First-principles data

CuCoGe2(100) surface (Pmn2_1), 3.5 Å slab by vdW-DF2 (remark: doubtful: it includes the strain energy of another functional's geometry) -> surface energy σ 0.5 J m⁻²